Task: estimate the the RPA on formation and cohesion (on r2SCAN's orbitals) result for Hf2Nb2C3 (C2/m).
Answer: formation energy from exact exchange plus RPA correlation (EXX+RPA) -0.83 eV/atom and E_coh (RPA) 7.68 eV/atom